First-principles data

GFN1-xTB (tight binding) run on WNbS₄, two-dimensional structure finished: electronic density of states near the Fermi level (within about 0.2 eV) = 0.797 states/eV per atom, in-plane ⟨Y2D⟩ = 72.03 N/m
DFT-PBEsol run on Pt (space group Fm-3m) finished: electronic density of states near the Fermi level (within about 0.2 eV) = 1.786 states/eV per atom, avg. Fermi velocity vF = 4.308 10⁵ m/s, G_VRH = 67.01 GPa, Hill Young's modulus EH = 186.7 GPa, C11 = 360.9 GPa, C12 = 255.9 GPa [measured: shear modulus 60.4 GPa (polycrystal), Young's modulus 170 GPa (fcc, 293 K), C11 346.7 GPa (cubic, single crystal), C12 250.7 GPa (fcc, 298 K)]